AlN7Sc4Y2 [C2/m]
functional: PET-OMAD-S (machine-learned potential)
formation energy: -1.8 eV/atom

C3NbTa2(10-10) slab [P-3m1], t_film = 8.2 Å
functional: DFT (PBEsol)
surface energy per unit area: 3.6 J/m²

BaO9Sr2Ti3 [P3m1]
functional: DFT (PBE)
volume: 13 Å3/atom

BiCu4S8Sb3 [Pm]
functional: DFT (PBEsol)
mean nearest-neighbour (NN) distance of bismuth for a coordination number of 3: 2.629 Å
mean nearest-neighbour (NN) distance of antimony for a coordination number of 3: 2.558 Å